formula	symmetry	system	theory	remark	result
monoclinic nickel trialuminide (NiAl3)	C2/m	(010) facet, film 5.6 angstroms in thickness	GGA-PBEsol	-	N(E) within ~0.2 eV of E_F 0.586 states/eV per atom
PdSi	P213	-	GGA-PBEsol	-	N(E) within ~0.2 eV of E_F 0.315 states/eV per atom
cubic molybdenum monocarbide (MoC)	F-43m	(110) facet, film 14.8 angstroms in thickness	GGA-PBE	-	N(E) within ~0.2 eV of E_F 0.599 states/eV per atom
(110) CsCl-type AgLi surface	Pm-3m	film 13.4 angstroms in thickness	revPBE	doubtful	N(E) within ~0.2 eV of E_F 0.315 states/eV per atom
orthorhombic barium monosilicide (BaSi)	Cmcm	(100) facet, film 9.9 angstroms in thickness	BLYP	-	N(E) within ~0.2 eV of E_F 0.697 states/eV per atom
(11-20) rhombohedral CNTi2 surface	R-3m	film 6.0 angstroms in thickness	r²SCAN	-	N(E) within ~0.2 eV of E_F 0.564 states/eV per atom
(100) orthorhombic iridium monosilicide surface	-	film 8.4 angstroms in thickness	GGA-PBEsol	-	N(E) within ~0.2 eV of E_F 0.652 states/eV per atom
tetragonal yttrium dicarbide	I4/mmm	-	r²SCAN	-	N(E) within ~0.2 eV of E_F 0.246 states/eV per atom; average Fermi velocity 9.544 10⁵ m/s
rhombohedral BInP2	R3m	-	GGA-PBEsol	-	N(E) within ~0.2 eV of E_F 0.099 states/eV per atom; arithmetic mean of the Voigt and Reuss shear moduli 43.02 GPa; Hill Young's modulus E_H 110.7 GPa; C11 120.3 GPa; C12 48.36 GPa; C13 60.24 GPa
(100) monoclinic Hf3N6Nb2Ti surface	C2/m	film 13.4 angstroms in thickness	GGA-PBE	-	N(E) within ~0.2 eV of E_F 0.361 states/eV per atom
(100) orthorhombic NiPdSn2 surface	Pmn21	film 5.8 angstroms in thickness	GGA-PBEsol	-	N(E) within ~0.2 eV of E_F 0.574 states/eV per atom
NbW2CN2	P-6m2	(11-20) surface, 5.8 Å film	GGA-PBE	-	N(E) within ~0.2 eV of E_F 0.488 states/eV per atom